First-principles data

RPBE//r²SCAN+rVV10 gives the removal of one surface atom as H2O(g) on rearranged model of OH-containing a-InGaZnO$_4$ with HCl adsorbed at an areal density of 6.9 nm⁻² (periodic surface cell, 1.16 nm² in area) (remark: not checked against measurements; a rebuilt layer, which a real surface needn't reach; an upper bound; one patch of a glass that a learned potential made) a lowest removal energy found among the sites, with any ligands supplied by the surface of 0.33 eV.